Computed values

Formula & Space group & Method & Other spins edge below the valence band top [eV] & Other spins edge above the conduction band bottom [eV] \\
\hline
CeOF & No. 129 & r2SCAN+U & 3.05 & 0.44 \\
Tl3Np3ZrS8 & R-3m & r2SCAN+rVV10 & 1.47 & 0.35 \\
Fr2MoBr6 & No. 225 & r2SCAN+U+rVV10 & 0.13 & 1.37 \\
NiTa2O6 & No. 60 & r2SCAN+U & 0.30 & 0.44 \\